Crystal, Symmetry, Case, Method, E_surf [J/m²]
BaWO4, P21/m, "(001) surface, 7.3 Å film", PBEsol, 0.31